| compound | space group | theory | average bond length from Pb to its 6 closest atoms [Å] |
|---|---|---|---|
| PbMgSSe | C2/m | HSE | 3.014 |